interstitial H near the interface of Al2O3 on Si(001), 0.2 Å into the Si from interface 2, the lower (001) face of Si against Al2O3, bonded to 1 O at charge +1, bonded to 1 Si at charge -1 by HSE06 (remark: one site in one model; one charge is only metastable; not converged with the cell's size; its depth differs with its charge; this method missed its lab check; includes rebonding) => charge transition level above the Si VBM for 0 → +1, at the fixed geometry of the initial charge state 0.09 eV, E_rel (q: 0 → +1, after the vertical transition) 1.07 eV, total mass-weighted displacement, +1/0 13.0 amu^½ Å
a Si dangling bond (backed by three Si) near the interface of HfSiO4 on Si(001), 0.6 Å into the Si from interface 2, the lower (001) face of Si against HfSiO4 by HSE06 (remark: one site in one model; this method failed its lab check) => charge transition level above the Si VBM for +1 → 0, at the fixed geometry of the initial charge state 0.42 eV, E_rel (q: +1 → 0, after the vertical transition) 0.33 eV, charge transition level above the Si VBM for 0 → +1, at the fixed geometry of the initial charge state -0.21 eV, E_rel (q: 0 → +1, after the vertical transition) 0.30 eV, total mass-weighted displacement, +1/0 2.8 amu^½ Å